DFT results

the reaction NHNH* → 2 NH* on Ru(10-11)
functional: r²SCAN+rVV10//rev-vdW-DF2
remark: not checked against measurements
ΔE of reaction with adsorbates at infinite separation: -1.95 eV

*MoO2Cl2 + *H → *MoO2Cl + *HCl on MoSi2(10-11) (hexagonal, Si-terminated)
functional: rev-vdW-DF2
remark: this method puts whole depositions too far uphill
ΔE of reaction with adsorbates at infinite separation: 1.02 eV

decomposition of surface-bound CH3F to surface-bound CH3 and fluorine adatom on W(110)
functional: r²SCAN+rVV10//rev-vdW-DF2
remark: not checked against measurements
ΔE of reaction with adsorbates at infinite separation: -2.48 eV

cyclo[C(CHCH3)CHCHCHCH]* + O* → cyclo[C(CHCH2)CHCHCHCH]* + OH* on Mo(110)
functional: rev-vdW-DF2
remark: not checked against measurements
ΔE of reaction with adsorbates at infinite separation: 0.32 eV

a-Si3N4 slab terminated by NH2 (4.3 nm⁻²) and NH (4.3 nm⁻²), reaction [C4H7O2]* + MoCl5 → Cl* + [C4H7O2]MoCl4 at a full inhibitor layer of butanoic acid (bound by nPrCOOH + NH2* → C4H7O2* + NH3; 4.3 per nm²), less one molecule per cell,, 1.16 nm² supercell
functional: rev-vdW-DF2//r²SCAN+rVV10
remark: not checked against measurements; its edge-sharing tetrahedra may be unusually reactive; one patch of a glass that a learned potential made; the separated products may be too high; the slab has a lower form
ΔE_rxn (separated reactants → separated products): 0.09 eV

otherwise clean Si(001)-2×1 under −3.0% in-plane strain, reaction SiH3* → SiH2* + H* (decomposition of an adsorbed fragment; the group's H moves to a surface Si atom that is three or more bonds from its site, and its Si atom bonds to a surface Si atom that is two bonds from its site) at the two atoms of one dimer (Si-SiH3 and Si-H), 2.22 nm² surface cell
functional: RPBE//r²SCAN+rVV10
remark: not checked against measurements; a state with two lone dangling bonds may have a lower, spin-polarized form
reaction energy: -0.20 eV

the reaction AlCl2* → AlCl* + Cl* on Ir(111)
functional: optB88-vdW//rev-vdW-DF2
remark: this method puts whole depositions too far uphill
ΔE of reaction with adsorbates at infinite separation: 0.14 eV

decomposition of surface-bound CH3CH2I to surface-bound C2H5 and iodine adatom on Co(0001)
functional: rev-vdW-DF2
remark: not checked against measurements
ΔE of reaction with adsorbates at infinite separation: -1.29 eV

decomposition of surface-bound CH3NH to surface-bound CH2NH and hydrogen adatom on Cu(111)
functional: r²SCAN+rVV10//rev-vdW-DF2
remark: not checked against measurements
ΔE of reaction with adsorbates at infinite separation: 0.45 eV

non-crystalline SiO2 with 4.1 surface OH groups per square nanometer, reaction [C2H2N3]* + HfCp(NMe2)3 → NMe2* + [C2H2N3]Hf(C5H5)(NMe2)2 (HfCp(NMe2)3 = (cyclopentadienyl)tris(dimethylamido)hafnium) at a full inhibitor layer of 1,2,4-triazole (bound by triazole + OH* → C2H2N3* + H2O; 3.4 per nm²), 1.45 nm² supercell
functional: optB88-vdW//r²SCAN+rVV10
remark: not checked against measurements; one patch of a glass that a learned potential made; the by-product is still bonded; the slab has a lower form
energy of the intermediate complex still containing the by-product with respect to the isolated reactants: -1.24 eV

hydroxylated m-ZrO2(-111) slab carrying 4.5 bridging OH per nm², reaction O-[C5H13O2Si]* + MoO2Cl2 → O-MoOCl2(O[C5H13O2Si])* at a full inhibitor layer of trimethoxy(propyl)silane (bound by Si(nPr)(OMe)3 + H* → SiC5H13O2* + CH4O; 2.3 per nm²), 1.33 nm² supercell
functional: rev-vdW-DF2//r²SCAN+rVV10
remark: not checked against measurements; other bonds change too
reaction energy from the separated reactants to the adsorbed products: -0.09 eV

non-crystalline HfO2 with 6.7 surface OH groups per square nanometer, reaction [C2H5S]* + HfCl4 → Cl* + [C2H5S]HfCl3 at a full inhibitor layer of ethanethiol (bound by EtSH + OH* → C2H5S* + H2O; 3.3 per nm²), 1.19 nm² supercell
functional: optB88-vdW//r²SCAN+rVV10
remark: not checked against measurements; in the adsorbed product the ligand only bridges to the surface; one patch of a glass that a learned potential made
reaction energy from the separated reactants to the adsorbed products: -1.16 eV

decomposition of surface-bound CH2C(O)CHC(CH2)O to surface-bound CH2C(O)CHC(CH)O and hydrogen adatom on Pt(111)
functional: r²SCAN+rVV10//rev-vdW-DF2
remark: not checked against measurements
ΔE of reaction with adsorbates at infinite separation: 0.17 eV

decomposition step of surface-bound cyclic CCCH2CHCHCHCHCH to cyclic CCCH2CHCHCCHCH plus adsorbed H on Al/Ir-terminated IrAl(110)
functional: optB88-vdW//rev-vdW-DF2
remark: not checked against measurements
ΔE of reaction with adsorbates at infinite separation: 0.34 eV

elementary step Si3H8* → SiH3SiHSiH3* + H* on the Si termination of C54-TiSi2(111) at 8.8 nm⁻² Si precoverage, surface cell area 1.36 nm²
functional: RPBE//rev-vdW-DF2
remark: not checked against measurements
ΔE of reaction with adsorbates at infinite separation: -0.64 eV

reaction Cu(Me-amd)* → Cu(CH3NC(CH3)NCH2)* + H* on Al-terminated θ-CuAl2(001), Me-amd: N,N'-dimethylacetamidinate
functional: r²SCAN+rVV10//rev-vdW-DF2
remark: this method puts whole depositions too far uphill
ΔE of reaction with adsorbates at infinite separation: 0.27 eV

Ta(NH3)F* → Ta(NH3)* + F* on the N-terminated ε-TaN(10-11) surface
functional: rev-vdW-DF2
remark: this method puts whole depositions too far uphill
ΔE of reaction with adsorbates at infinite separation: 0.27 eV

the reaction CO* → C* + O* on Rh(111) precovered with 6.0 CO per nm², 1.01 nm² cell
functional: r²SCAN+rVV10//rev-vdW-DF2
remark: not checked against measurements; the slab's lower magnetic state isn't used
ΔE of reaction with adsorbates at infinite separation: 1.26 eV

wurtzite CoO(0001) with 5.7 bridging OH per nm² (a model of cobalt's native oxide), reaction [C4H9S]* + MoCl5 → Cl* + [C4H9S]MoCl4 at a full inhibitor layer of butanethiol (bound by BuSH + OH* → C4H9S* + H2O; 5.7 per nm²), 1.40 nm² cell
functional: rev-vdW-DF2//r²SCAN+rVV10
remark: not checked against measurements; other bonds change too; the separated products may be too high; this method nearly closes the oxide's gap
ΔE_rxn (separated reactants → separated products): -0.17 eV

amorphous SiOCN with 11% H (modelled as Si40O40N18C10H14), reaction Si-C + NH3 → Si-NH2 + H-C of one molecule with one Si-C bond, at one 1.86 Å bond picked as typical, with the attacked Si bonded to 2 O, 1 N and 1 C, and the leaving C to 2 H and 2 Si at angles of 109°, 110° and 112° to the bond
functional: r²SCAN on r²SCAN+rVV10 geometries
remark: the same calculation in r2SCAN+rVV10 missed its lab check on reaction energies; the glass is a bond-switching model
E(product) − E(empty glass) − E(free molecule): 0.71 eV

decomposition SiHCH3* → SiCH3* + H* over Ni-terminated δ-Ni2Si(100), indexed with b < a < c
functional: rev-vdW-DF2
remark: not checked against measurements
ΔE of reaction with adsorbates at infinite separation: 0.05 eV

Al(C2H5)Cl2* → Al(C2H5)Cl* + Cl* on Al/Co-terminated CoAl(110)
functional: optB88-vdW//rev-vdW-DF2
remark: this method puts whole depositions too far uphill
ΔE of reaction with adsorbates at infinite separation: -0.31 eV

reaction Zr(MeCp)* → Zr(cyclo[C(CH2)CHCHCHCH])* + H* on Si-terminated ZrSi2(021) (axes c < a < b)
functional: RPBE//rev-vdW-DF2
remark: this method puts whole depositions too far uphill
ΔE of reaction with adsorbates at infinite separation: 0.04 eV

H-terminated Si0.5Ge0.5(100)-(2×1) with one H per dimer atom, reaction Si-H* + SiH3(NiPr2) → Si-SiH3* + HNiPr2 (ligand exchange on a hydrogen-ended surface), 1.22 nm² surface cell
functional: rev-vdW-DF2//r²SCAN+rVV10
remark: not checked against measurements; one random arrangement of the alloy; the by-product is still bonded
reaction energy from separated reactants to adsorbed products, before desorption: 0.00 eV
ΔE_des of the gaseous product: -0.05 eV

the reaction CH2CH* → CH2C* + H* on Al-terminated γ-TiAl(110)
functional: r²SCAN+rVV10//rev-vdW-DF2
remark: not checked against measurements; the slab's lower magnetic state isn't used
ΔE of reaction with adsorbates at infinite separation: -0.48 eV

elementary step CH3C(CH)NCCH3* + * → CH3C(CH)N* + CH3C* on Si-terminated CoSi2(111)
functional: optB88-vdW//rev-vdW-DF2
remark: not checked against measurements
ΔE of reaction with adsorbates at infinite separation: 0.26 eV

SiH3CH3_ad → SiH2CH3_ad + H_ad on IrSi (011) (Si-terminated, axes b < a < c)
functional: rev-vdW-DF2
remark: not checked against measurements
ΔE of reaction with adsorbates at infinite separation: -1.56 eV

the reaction AlFI2* → AlFI* + I* on Al-terminated Al3Ta(110)
functional: RPBE//rev-vdW-DF2
remark: this method puts whole depositions too far uphill
ΔE of reaction with adsorbates at infinite separation: 0.36 eV

a-Al2O3 surface terminated by OH (7.2 nm⁻²), with Ru(PhEt)(Et-chd) anchored through Ru to the O of a surface O-H group whose H has moved to the Et-chd ligand, reaction Ru(PhEt)(Et-chd·H)* + H2 → Ru(Et-chd·H)(H2)* + PhEt (with further changes of bonds), 1.11 nm² supercell
functional: r²SCAN+rVV10
remark: not checked against measurements; one patch of a glass that a learned potential made; other bonds change too; the slab has a lower form
ΔE_rxn (separated reactants → separated products): 0.01 eV

the reaction SiC* → C* + Si* on Si-terminated MnP-type RhSi(011) (axes b < a < c)
functional: rev-vdW-DF2
remark: not checked against measurements; the surface itself rearranges
ΔE of reaction with adsorbates at infinite separation: 0.00 eV

ZrSiO4 with an amorphous structure, reaction Zr-O + H2O → Zr-OH + H-O of one molecule with one Zr-O bond, for one 2.07 Å Zr–O bond chosen for its low-energy transition state, attacked Zr coordinated by 5 O, leaving O by 3 Zr, Zr–O–Zr angles 99° and 155° to that bond
functional: rev-vdW-DF2 on r²SCAN+rVV10 geometries
remark: the same calculation in r2SCAN+rVV10 missed its lab check on reaction energies; a learned potential made the glass; other bonds change too; the search is unsure in glasses with a metal; the attacked bond doesn't fully break
E(product) − E(empty glass) − E(free molecule): -0.94 eV

a-SiC:H (42 at.% H, Si40C44H60), reaction Si-C + H2 → Si-H + H-C of one molecule with one Si-C bond, at one 2.1 Å bond picked for a low product, with the attacked Si bonded to 4 C, and the leaving C to 4 Si at angles of 98°, 109° and 128° to the bond
functional: rev-vdW-DF2 on r²SCAN+rVV10 geometries
remark: the same calculation in r2SCAN+rVV10 missed its lab check on reaction energies; the glass is a bond-switching model
E(product) − E(empty glass) − E(free molecule): -0.65 eV